{"formula": "Cd2Ba2O2TeSe", "sg": "P3m1, trigonal", "xc": "r2SCAN+rVV10", "average second-order on-site IFC of Ba atoms [N/m]": 86, "average second-order on-site IFC of Cd atoms [N/m]": 111, "average second-order on-site IFC of O atoms [N/m]": 108, "average second-order on-site IFC of Te atoms [N/m]": 98, "average second-order on-site IFC of Se atoms [N/m]": 89}
{"formula": "potassium bisulfide", "sg": "P2_1/m, monoclinic", "xc": "DFT-r2SCAN", "average second-order on-site IFC of K atoms [N/m]": 30, "average second-order on-site IFC of H atoms [N/m]": 140, "average second-order on-site IFC of S atoms [N/m]": 163}
{"formula": "CrSbTe", "sg": "P2_13, cubic", "xc": "DFT-r2SCAN", "average second-order on-site IFC of Cr atoms [N/m]": 132, "average second-order on-site IFC of Sb atoms [N/m]": 117, "average second-order on-site IFC of Te atoms [N/m]": 117}
{"formula": "beta-sodium tetrahydridoborate", "sg": "P4_2/nmc, tetragonal", "xc": "DFT-r2SCAN", "average second-order on-site IFC of Na atoms [N/m]": 26, "average second-order on-site IFC of B atoms [N/m]": 502, "average second-order on-site IFC of H atoms [N/m]": 143}
{"formula": "NiSr2TeO6", "sg": "P2_1/c, monoclinic", "xc": "r2SCAN+U", "average second-order on-site IFC of Sr atoms [N/m]": 114, "average second-order on-site IFC of Ni atoms [N/m]": 168, "average second-order on-site IFC of Te atoms [N/m]": 762, "average second-order on-site IFC of O atoms [N/m]": 197}
{"formula": "CaSr2O3", "sg": "Fddd, orthorhombic", "xc": "DFT-r2SCAN", "average second-order on-site IFC of Sr atoms [N/m]": 135, "average second-order on-site IFC of Ca atoms [N/m]": 119, "average second-order on-site IFC of O atoms [N/m]": 99}
{"formula": "WBa2N3", "sg": "P-1, triclinic", "xc": "DFT-r2SCAN", "average second-order on-site IFC of Ba atoms [N/m]": 83, "average second-order on-site IFC of W atoms [N/m]": 668, "average second-order on-site IFC of N atoms [N/m]": 209}
{"formula": "RuBi6O12", "sg": "P-1, triclinic", "xc": "DFT-r2SCAN", "average second-order on-site IFC of Bi atoms [N/m]": 183, "average second-order on-site IFC of Ru atoms [N/m]": 501, "average second-order on-site IFC of O atoms [N/m]": 127}
{"formula": "Bi4GeTe7", "sg": "P-3m1, trigonal", "xc": "r2SCAN+rVV10", "average second-order on-site IFC of Bi atoms [N/m]": 73, "average second-order on-site IFC of Ge atoms [N/m]": 35, "average second-order on-site IFC of Te atoms [N/m]": 68}
{"formula": "V3Ca5O13", "sg": "P6_3/m, hexagonal", "xc": "DFT-r2SCAN", "average second-order on-site IFC of Ca atoms [N/m]": 115, "average second-order on-site IFC of V atoms [N/m]": 840, "average second-order on-site IFC of O atoms [N/m]": 226}
{"formula": "lead orthoarsenate", "sg": "P2_1/c, monoclinic", "xc": "DFT-r2SCAN", "average second-order on-site IFC of Pb atoms [N/m]": 90, "average second-order on-site IFC of As atoms [N/m]": 746, "average second-order on-site IFC of O atoms [N/m]": 221}
{"formula": "Al2SiS", "sg": "I-42d, tetragonal", "xc": "DFT-r2SCAN", "average second-order on-site IFC of Al atoms [N/m]": 147, "average second-order on-site IFC of Si atoms [N/m]": 198, "average second-order on-site IFC of S atoms [N/m]": 127}
{"formula": "BeAg2SiS4", "sg": "I-4, tetragonal", "xc": "DFT-r2SCAN", "average second-order on-site IFC of Ag atoms [N/m]": 47, "average second-order on-site IFC of Be atoms [N/m]": 120, "average second-order on-site IFC of Si atoms [N/m]": 291, "average second-order on-site IFC of S atoms [N/m]": 166}
{"formula": "Sr2H3I", "sg": "P-3m1, trigonal", "xc": "DFT-r2SCAN", "average second-order on-site IFC of Sr atoms [N/m]": 81, "average second-order on-site IFC of H atoms [N/m]": 39, "average second-order on-site IFC of I atoms [N/m]": 44}
{"formula": "KSr4B3O9", "sg": "Ama2, orthorhombic", "xc": "DFT-r2SCAN", "average second-order on-site IFC of K atoms [N/m]": 39, "average second-order on-site IFC of Sr atoms [N/m]": 136, "average second-order on-site IFC of B atoms [N/m]": 600, "average second-order on-site IFC of O atoms [N/m]": 282}
{"formula": "AlFeTeO6", "sg": "P-31c, trigonal", "xc": "r2SCAN+U", "average second-order on-site IFC of Fe atoms [N/m]": 188, "average second-order on-site IFC of Al atoms [N/m]": 325, "average second-order on-site IFC of Te atoms [N/m]": 772, "average second-order on-site IFC of O atoms [N/m]": 259}